DFT results

a-SiO2 functionalized with OH at 4.1 groups/nm², C atom (in a molecule with no bond to the surface; bonded to 2 H and 2 C) of intact adsorbed EtCOOH, coverage 0.69 per nm² by r2SCAN ΔSCF on r2SCAN+rVV10 geometries (remark: not checked against measurements; one small patch, and a learned potential made the glass; the surface is metastable, as it has a lower form) => core-level C 1s binding-energy shift (relative to C bonded to 2 H and 2 C in gaseous EtCOOH) -0.86 eV, initial-state part of the C 1s shift (relative to C bonded to 2 H and 2 C in gaseous EtCOOH) 0.00 eV, final-state (screening) part of the C 1s shift (relative to C bonded to 2 H and 2 C in gaseous EtCOOH) -0.86 eV